1. monoclinic MoS2Te2W (Cm), two-dimensional structure, 1 layer: SCAN IP 5.24 eV